Computed values

Q: What does DFT-r2SCAN give for AlAsO3 [R-3]?
A: The net magnetic moment is 0.00 μB/atom.

Task: estimate the DFT-r2SCAN result for SrPtSn [Pnma].
Answer: mean energy of a set of vacancies 1.25 eV

Q: What does DFT-HSE06 give for Ag2CdSnSe3S [Cm]?
A: The computed least direct gap is 0.82 eV.

Task: estimate the r2SCAN+rVV10 result for MgTi4N5 [Immm].
Answer: bulk modulus 273 GPa

Task: estimate the DFT-r2SCAN result for the (11-20) surface of Ca4RuO6 [R-3c].
Answer: ionization energy 2.84 eV

Task: estimate the r2SCAN+U result for Ho3Fe5O12 garnet.
Answer: bulk modulus 171 GPa

Task: estimate the r2SCAN+rVV10 result for ScAuAl2 [Cmcm].
Answer: volume 17.7 Å³/atom

Q: What does r2SCAN+U, with faces that a learned potential relaxed and DFT didn't give for Mn7F16 [C2/m]?
A: The formation energy of a 5 nm particle, from slabs that a learned potential relaxed and DFT didn't is -2.829 eV per atom.

Q: What does BEEF-vdW, on RPBE's structures give for the (010) surface of RhRuS4 [P21/c]?
A: The adsorption energy of H by BEEF-vdW is -0.30 eV, the adsorption energy of S by BEEF-vdW is 0.02 eV and the adsorption energy of H less that of S by BEEF-vdW is -0.32 eV.

Q: What does DFT-r2SCAN give for Th4AlGe [I422]?
A: The density is 10.12 g/cm³, the energy above competing phases is 8 meV/atom, the cohesive energy is 5.64 eV/atom and the states at Fermi level is 0.90 per eV per atom.

Q: What does DFT-r2SCAN give for Sr2Pd5Zn4 [Fmmm]?
A: The net magnetic moment is 0.00 μB/atom.

Task: estimate the r2SCAN+rVV10 result for the (111) surface of K3BiTe3 [P213].
Answer: surface energy 0.34 J/m2

Task: estimate the DFT-r2SCAN result for the Sr3La(CN2)2F5 (010) surface [Cm].
Answer: surface energy 0.74 J/m2

Task: estimate the TASK result for BaCa6O(PO4)4 [R-3m].
Answer: computed excess of the least direct gap over the band gap in TASK 0.00 eV

Task: estimate the r2SCAN, Reuss's bound at 300 K result for TiNb2C2 [R-3m].
Answer: Reuss bulk modulus at 300 K by r2SCAN 228.6 GPa

Task: estimate the r2SCAN+rVV10 result for RhGeTe4 [P2/m].
Answer: net magnetic moment 0.00 μB/atom

Task: estimate the r2SCAN+rVV10 result for BiTeSe3 [P2_1/m].
Answer: volume 31.1 Å³/atom

Task: estimate the DFT-HSE06 result for Cu3TaTeS3 [R3m].
Answer: formation energy -0.67 eV/atom

Q: What does DFT-PBEsol give for Ti2WSi2 [P4/mbm]?
A: The volume is 14.4 Å³/atom.

Q: What does DFT-r2SCAN give for the SmRh3C (211) surface [Pm-3m]?
A: The surface energy is 1.91 J/m2.

Task: estimate the DFT-r2SCAN result for Ce3O2Se3 [I4/mmm] (remark: the magnetic order is undecided).
Answer: net magnetic moment 0.25 μB/atom

Task: estimate the DFT-r2SCAN result for the cobalt arsenic sulfide (110) surface [Pmn2_1] (remark: on (110), N next to Co, H to As).
Answer: barrier to splitting adsorbed NH3 in r2SCAN 1.48 eV, barrier to splitting gaseous NH3 in r2SCAN 0.39 eV, energy of NH3's fragments side by side in r2SCAN 0.34 eV and transition-state energy for splitting NH3 in r2SCAN 0.387 eV

Q: What does r2SCAN+rVV10 give for InSbSe3 [Pnma]?
A: The bulk modulus is 30 GPa.

Q: What does DFT-r2SCAN give for Sr12CaAu7 [R-3]?
A: The formation energy is -0.56 eV/atom.

Q: What does DFT-PBEsol give for FeNiSi [Pnma]?
A: The density is 7.31 g/cm³, the energy above competing phases is 65 meV/atom and the states at Fermi level is 0.71 per eV per atom.

Q: What does DFT-r2SCAN give for the Ho2AlSi2 (110) surface [Immm]?
A: The surface energy is 1.33 J/m2.

Task: estimate the DFT-r2SCAN result for the Co2MnAl (210) surface [Fm-3m].
Answer: surface energy 2.41 J/m2

Q: What does DFT-r2SCAN give for IrGe [Pnma]?
A: The net magnetic moment is 0.00 μB/atom.

Task: estimate the DFT-r2SCAN result for the LaNiAsH (100) surface [P4/nmm] (without spin polarization).
Answer: surface energy 1.10 J/m2

Task: estimate the r2SCANh result for In12V3ReO28 [Imm2].
Answer: computed band gap 0.83 eV

Q: What does DFT-r2SCAN give for the Ni2Bi3 (0001) surface [R-3c] (without spin polarization)?
A: The surface energy is 0.21 J/m2.

Q: What does DFT-r2SCAN give for HfSnO4 [P2/c]?
A: The hole self-trapping energy is 0.69 eV and the depth of the self-trapped hole's level is 1.89 eV.